Calculations on La2MgGeO6 [R-3] (temperature: 300) with DFT (PBEsol) yield a lattice thermal conductivity along the most conductive direction at 300 K from the Boltzmann transport equation with PBEsol of 2.52 W/mK, a κl,avg (300 K, isotopically pure, BTE, PBEsol) of 2.06 W/mK, a PBEsol-BTE ratio of four-phonon to total scattering for heat-transporting modes at T = 300 K of 21.7 %, a phonon mean free path at 50% cumulative lattice thermal conductivity at 300 K (BTE, PBEsol) of 1.9 nm, a phonon thermal conductivity in the a direction at 300 K from the BTE with PBEsol force constants of 1.80 W/mK and a lattice thermal conductivity along the b axis at 300 K from the Boltzmann transport equation with PBEsol of 1.80 W/mK.

With r2SCAN meta-GGA, we obtain for HfTiCu [P4/nmm, no. 129] a net magnetization of 0.0 μB/atom.